Ba4Ir2O9 (P-3m1); r²SCAN; mass density 7.50 g/cm3; energy above the lowest-energy combination of other phases 25 meV/atom; cohesive energy (E_coh) 5.27 eV/atom; density of states at the Fermi level 0.17 per eV per atom
Ca3(TeO3)2Br2 (C2/m); r²SCAN+rVV10; mass density 3.97 g/cm3; energy above the lowest-energy combination of other phases 60 meV/atom; cohesive energy (E_coh) 4.63 eV/atom
Cd1 P1 Sb1 (I212121); r²SCAN; mass density 5.52 g/cm3; energy above the lowest-energy combination of other phases 57 meV/atom; cohesive energy (E_coh) 2.41 eV/atom
K-phase YSiO2N (C2/c); r²SCAN; mass density 4.17 g/cm3; energy above the lowest-energy combination of other phases -1 meV/atom; cohesive energy (E_coh) 6.73 eV/atom
silicon phosphide (P63/mmc); r²SCAN; mass density 2.28 g/cm3; energy above the lowest-energy combination of other phases 5 meV/atom; cohesive energy (E_coh) 4.20 eV/atom; vs lab value: SiP (Cmc21): density 2.4 g/cm³ (powder)
O7 Sc2 V2 (C2/m); r²SCAN+U; mass density 3.60 g/cm3; energy above the lowest-energy combination of other phases 17 meV/atom
Mg2CdZn2Te5 (I-4m2); r²SCAN+rVV10; mass density 4.91 g/cm3; energy above the lowest-energy combination of other phases 15 meV/atom; cohesive energy (E_coh) 2.80 eV/atom
monoclinic barium bismuthate (C2/m); r²SCAN; mass density 7.90 g/cm3; energy above the lowest-energy combination of other phases -21 meV/atom; cohesive energy (E_coh) 4.56 eV/atom; vs lab value: BaBiO3 (orthorhombic): density 7.88 g/cm³
Fe5Co24 (I-43m); r²SCAN; mass density 8.80 g/cm3; energy above the lowest-energy combination of other phases 61 meV/atom; cohesive energy (E_coh) 4.73 eV/atom; density of states at the Fermi level 0.93 per eV per atom
N6 Ta3 Y1 (P21/m); r²SCAN; mass density 10.47 g/cm3; energy above the lowest-energy combination of other phases 58 meV/atom; cohesive energy (E_coh) 7.05 eV/atom
Ba1 F6 Mn2 (P-31m); r²SCAN+U; mass density 3.99 g/cm3; energy above the lowest-energy combination of other phases 26 meV/atom
Tl2Ag2GeTe4 (Fmm2); vdW-DF-cx; mass density 7.76 g/cm3; energy above the lowest-energy combination of other phases 17 meV/atom
Ge2 Lu1 Mn2 (I4/mmm); r²SCAN; mass density 8.15 g/cm3; energy above the lowest-energy combination of other phases -23 meV/atom; cohesive energy (E_coh) 4.21 eV/atom; density of states at the Fermi level 0.57 per eV per atom
Cs2PBr5 (I4mm); r²SCAN; mass density 3.67 g/cm3; energy above the lowest-energy combination of other phases 18 meV/atom; cohesive energy (E_coh) 2.65 eV/atom
double perovskite LiLa2OsO6; r²SCAN; mass density 7.63 g/cm3; energy above the lowest-energy combination of other phases -44 meV/atom; cohesive energy (E_coh) 6.18 eV/atom
huntite (CaMg3(CO3)4); r²SCAN+rVV10; mass density 2.92 g/cm3; energy above the lowest-energy combination of other phases 6 meV/atom; cohesive energy (E_coh) 5.94 eV/atom; vs lab value: density 2.88 g/cm³ (huntite, X-ray)
SrSn3 (I4/mmm); r²SCAN; mass density 6.26 g/cm3; energy above the lowest-energy combination of other phases 47 meV/atom; cohesive energy (E_coh) 3.30 eV/atom; density of states at the Fermi level 0.41 per eV per atom
calcium hydride (P42/mnm), NM calculation; r²SCAN; mass density 1.49 g/cm3; cohesive energy (E_coh) 2.80 eV/atom; vs lab value: CaH2 (Pnma): cohesive energy 2.75 eV per atom; CaH2 (distorted PbCl2 type, Pnma): density 1.9 g/cm³
Al1 As1 Ga1 P1 (Cc); r²SCAN; mass density 3.90 g/cm3; energy above the lowest-energy combination of other phases 19 meV/atom; cohesive energy (E_coh) 3.75 eV/atom
Al2 P1 Sb1 (I-42d); r²SCAN+rVV10; mass density 3.52 g/cm3; energy above the lowest-energy combination of other phases 36 meV/atom; cohesive energy (E_coh) 3.90 eV/atom
Ca2P2S6 (P21/c); r²SCAN+rVV10; mass density 2.56 g/cm3; energy above the lowest-energy combination of other phases -139 meV/atom; cohesive energy (E_coh) 4.26 eV/atom
La1 Ru1 Si2 (P21/m); r²SCAN; mass density 6.43 g/cm3; energy above the lowest-energy combination of other phases -25 meV/atom; cohesive energy (E_coh) 5.77 eV/atom; density of states at the Fermi level 0.42 per eV per atom
sodium orthovanadate (Pmn21), NM calculation; r²SCAN+U+rVV10; mass density 2.63 g/cm3; vs lab value: Na3VO4 (cubic): density 2.722 g/cm³
Ge1 Y3 (Pnma), NM calculation; r²SCAN; mass density 4.95 g/cm3; cohesive energy (E_coh) 4.61 eV/atom; density of states at the Fermi level 1.301 per eV per atom
Cd1 Cr2 Te4 (Fd-3m); r²SCAN; mass density 6.07 g/cm3; energy above the lowest-energy combination of other phases -2 meV/atom; cohesive energy (E_coh) 2.94 eV/atom
Ag2 Sn1 Te4 Zn1 (I-4); r²SCAN+rVV10; mass density 5.98 g/cm3; energy above the lowest-energy combination of other phases 18 meV/atom; cohesive energy (E_coh) 2.92 eV/atom
O4 Ti1 V1 (P-1); r²SCAN+U; mass density 4.47 g/cm3
In8 Mg1 (I4/mmm); r²SCAN; mass density 6.86 g/cm3; cohesive energy (E_coh) 2.35 eV/atom; density of states at the Fermi level 0.34 per eV per atom
Ga3 Mn2 (P4/m); r²SCAN; mass density 7.33 g/cm3; energy above the lowest-energy combination of other phases 29 meV/atom; cohesive energy (E_coh) 3.17 eV/atom; density of states at the Fermi level 0.30 per eV per atom
Rb2 S7 Sb4 (P-1); r²SCAN+rVV10; mass density 3.72 g/cm3; energy above the lowest-energy combination of other phases 14 meV/atom; cohesive energy (E_coh) 3.30 eV/atom
Ca2 O12 Si4 Zr1 (P21/m); r²SCAN; mass density 3.09 g/cm3; energy above the lowest-energy combination of other phases 12 meV/atom; cohesive energy (E_coh) 6.57 eV/atom
Al2 Cu2 S1 Se3 (C2); r²SCAN+rVV10; mass density 4.55 g/cm3; energy above the lowest-energy combination of other phases 4 meV/atom; cohesive energy (E_coh) 4.16 eV/atom